Compound & Symmetry & System & Functional & Result \\
\hline
Hg$_{2}$ClI & I4mm, No. 107 & - & DFT (LDA) & calculated lowest direct band-gap energy E$_{dir}$ 2.271 eV \\
MoCo$_{2}$B$_{4}$ & Immm, No. 71 & ε = -3% along [001], all other strain components zero & PET-OMat-S (machine-learned potential) & energy relative to the unstrained structure 15.62 meV per atom; tension-positive uniaxial stress -21.05 GPa \\
BAl3N4 & Cm & - & DFT-r2SCAN & hole effective mass m$_{h}$* harmonically averaged over directions 0.815 mₑ \\
Ni$_{4}$InBi & F$\bar{4}$3m, No. 216 & - & WC & total magnetic moment per atom 0.00 μB/atom \\
Sr$_{2}$Co$_{3}$O$_{5}$ & C2/m, No. 12 & - & PBE+U & total magnetic moment per atom 0.00 μB/atom \\
Bi$_{2}$S$_{3}$ (bismuth sulphide) & - & 2D sheet, both in-plane lattice constants changed by -1% & DFT-HSE06 & calculated E$_{gap}$ 2.27 eV \\
HfZrGe$_{2}$O$_{8}$ & C2/m, No. 12 & - & DFT-PBE & hole effective mass m$_{h}$* harmonically averaged over directions 1.733 mₑ \\
Ni$_{2}$RuCuAl$_{2}$ & P$\bar{4}$m2, No. 115 & at 5 GPa & SevenNet-l3i5 (machine-learned potential) & volume 14.8 Å³ per atom \\